r2SCAN+rVV10 predicts that the reaction SiH4(g) → SiH3* + H* (dissociative adsorption; SiH3 goes to the C atom and H to the Si atom) at the two atoms of one dimer (bare Si and bare C) on clean Si(001)-2×1 (2.36 nm² cell) has a length of the newly formed Si-C bond in the product of 1.90 Å and a length of the newly formed H-Si bond in the product of 1.49 Å.